{"formula": "TaAlBa2O6", "sg": "P4/mmm, no. 123", "case": "(001) biaxial strain, ε = +1%", "xc": "PBEsol", "elastic strain energy [meV/atom]": 2.571, "average in-plane stress (tensile positive) [GPa]": 3.352}
{"formula": "Hf2TiO6", "sg": "Immm", "xc": "PBEsol", "ρ_calc [g/cc]": 9.080, "mean nearest-neighbour (NN) spacing [Å]": 2.113, "lattice constant a [Å]": 3.526, "unit cell dimension b [Å]": 4.962, "c-axis lattice parameter [Å]": 10.47, "average nearest-neighbor distance at the 8-coordinate Ti site [Å]": 2.109}